Computed values

| formula | symmetry | case | method | remark | result |
|---|---|---|---|---|---|
| Ag7 Cu5 Ti4 | P4̄3m | - | MACE-MPA-0 (machine-learned potential) | - | E_f 0.1 eV/atom |
| Ag3 Cd3 Mg2 | P6̄m2 | indium dopant on a cadmium site (In_Cd), 1 of 9 replaced | DFT (r2SCAN) | - | electronic DOS in a window of about ±0.4 eV centered on the Fermi energy 0.265 states/eV per atom |
| Y3PSb2 | I4/mmm | - | DFT (LDA) | doubtful: it includes the strain energy of another functional's geometry | E_f -1.3 eV/atom |
| Pd3 Ru1 Si4 | Pm | - | revTPSS | doubtful: it includes the strain energy of another functional's geometry | E_f -0.6 eV/atom |
| Mg2ScSn3 | Cmmm | - | r²SCAN+D3(BJ)-ATM | - | E_f -0.3 eV/atom |
| CaRh2Ge2 | I4/mmm | - | DFT (PBEsol) | - | electronic DOS in a window of about ±0.4 eV centered on the Fermi energy 0.358 states/eV per atom |
| Hf2 S5 Te3 Zr2 | Pm | atomically thin sheet, 3L | r²SCAN+D3(BJ)-ATM | - | cleaving energy 0.3 J/m2 |
| Ca1 O6 Ta2(010) surface | C2/m | thickness t = 3.8 Å | hybrid DFT (HSE06) | - | electron affinity 3.3 eV |
| Ge4 Mo1 Ti1 | F222 | - | DFT (PBEsol) | - | E_f -0.3 eV/atom |
| CsNiI3 | P63/mmc | (10-10) surface, 20.5 Å film | hybrid DFT (HSE06) | not the ground state | maximum local spin moment 1.565 μ_B |
| HfTiNi2Si2 | R3m | (11-20) surface, 9.9 Å film | hybrid DFT (HSE06) | - | calculated band gap Eg 0.2 eV |
| In2 Pt1 | - | (101) slab, ~11 Å thick | hybrid DFT (HSE06) | - | calculated band gap Eg 0.0 eV |
| I6 Nb1 V1 | P3̄1m | neutral argon interstitial (Arᵢ), simulation box of 24 atoms | PBE0 | doubtful: the cells may be in different spin or electronic states, so their differences needn't come from the stated change | calculated largest energy gap near the Fermi level 1.695 eV; calculated energy gap between occupied and unoccupied states 1.695 eV; net magnetic moment of the simulation cell (spin only) 10 μ_B; maximum local spin moment 2.487 μ_B |
| Co4 Nb1 Ni1 | F4̄3m | - | DFT (r2SCAN) | - | electronic DOS in a window of about ±0.4 eV centered on the Fermi energy 1.069 states/eV per atom; degree of spin polarisation around EF -58.85 %; maximum local spin moment 1.768 μ_B |
| O1 Sr1 Te1 Zn1(100) surface | Cmc2₁ | thickness t = 4.2 Å | DFT (PBEsol) | - | ionisation energy 5.2 eV |
| Al3 Cu1 Ge2 Zr3 | P6̄2m | silicon dopant on a germanium site (Si_Ge), 1 of 6 replaced | hybrid DFT (HSE06) | - | substitution energy -0.1 eV |
| Ti5V3C2N2 | Cm | (010) surface, 6.8 Å film | DFT (PBEsol) | - | surface formation energy 2.7 J/m2 |
| Fe5 Ir1(110) surface | P4/mmm | thickness t = 7.9 Å | HISS | - | electron work function 4.8 eV |
| Al1 As1 Ga3 P3(010) surface | Pmm2 | thickness t = 9.7 Å | DFT (PBEsol) | - | electron affinity 4.5 eV |
| Au4 Fe1 | - | (101) slab, film thickness ~8 Å, {551}-oriented with respect to the parent cubic axes, Hg in place of the outermost Au | DFT (LDA) | - | electronic DOS in a window of about ±0.2 eV centered on the Fermi energy 0.733 states/eV per atom; degree of spin polarisation around EF -55.44 %; maximum local spin moment 2.905 μ_B |
| Al5 Co2 Rh2 Ru1(010) surface | Cm | thickness t = 6.2 Å | PET-OMat-S (machine-learned potential) | - | surface formation energy 2.0 J/m2 |
| Be1 Li2 Se4 Si1 | I4̄ | - | DFT (r2SCAN) | - | unit-cell parameter a 5.798 Å; lattice constant c 10.02 Å |
| VTaO4 | P2/c | neutral Ta interstitial, 24-atom cell | TPSSh | doubtful | calculated largest energy gap near the Fermi level 0.711 eV; calculated energy gap between occupied and unoccupied states 0.711 eV; net magnetic moment of the simulation cell (spin only) 7 μ_B; maximum local spin moment 2.402 μ_B |
| YCuS2 | P212121 | (001) surface, 12.4 Å film | r²SCAN+D3(BJ)-ATM | - | electron affinity 4.2 eV |